Computed values

crystal  symmetry  case  lab value  method  remark  result
Ba2ZrHfO6  Fm-3m, #225  -  -  LAK  doubtful: it includes the strain energy of another functional's geometry  formation energy -3.68 eV/atom
D022 Mn3Ga  I4/mmm  -  ordered moment 3.29 μB (D0_22, for Mn, 2b site, total magnitude, tilted 21 deg from c-axis, neutron diffraction)  PBEsol  -  density of states within about 0.2 eV of the Fermi level 0.869 states/eV per atom; mean Fermi velocity 2.809 10⁵ m/s; spin polarisation near the Fermi level -49.38 %; largest spin moment on one atom 2.496 μB
PbHgTe2  R3m  +2.4% biaxial strain in the (0001) plane  -  r2SCAN+D3(BJ)  -  hole mass (harmonic mean over directions) 0.460 m_e; energy relative to the unstrained cell 7.668 meV/atom; mean in-plane stress, positive in tension 1.324 GPa
Si2GeO6  C222  -0.8% biaxial strain in the (001) plane  -  PET-OMat-S (machine-learned potential)  -  volume 14.8 Å³/atom